We ran PBEsol on Li3VTe4 in Pm-3m and found that its electronic density of states near the Fermi level (within about 0.2 eV) is 0.931 states/eV per atom, its spin polarisation near the Fermi level is 77.67 % and its maximum spin magnetic moment on a single atom is 3.344 Bohr magnetons.

When WMoN₂ in No. 51 (+2% uniaxial strain along [010]) is calculated with PBE, the electronic density of states near the Fermi level (within about 0.2 eV) is 0.426 states/eV per atom, the strain energy per atom is 5.967 meV atom⁻¹ and the σ_uniaxial (tensile > 0) is 9.434 GPa.

When Be₃Ga in No. 187 is calculated with revPBE, the electronic density of states near the Fermi level (within about 0.2 eV) is 0.198 states/eV per atom.

When PdCoNi₂ in No. 216 is calculated with r²SCAN, the electronic density of states near the Fermi level (within about 0.2 eV) is 0.826 states/eV per atom, the Fermi velocity averaged over the Fermi surface is 3.521 10⁵ m/s, the spin polarisation near the Fermi level is -73.00 % and the maximum spin magnetic moment on a single atom is 2.156 Bohr magnetons.